Calculated properties

DFT (r2SCAN) gives KLaSe2 [No. 166] a volume of 32 Å^3/atom.